CdCaC2O6 in P21/c, No. 14 was studied in MACE-MPA-0 (machine-learned potential) (remark: doubtful: the cell and its end members may not have kept one structure), where its mixing energy relative to CaCO3 and CdCO3 in the Pnma structure equals 1.025 meV/atom.